First-principles data

Crystal	Symmetry	Case	Theory	Calculated bandgap [eV]
GeSi3	P3m1, no. 156	-	PBEsol0	1.5
tetragonal PbTiO3	P4mm	at 5 GPa	HSE06 hybrid DFT	2.8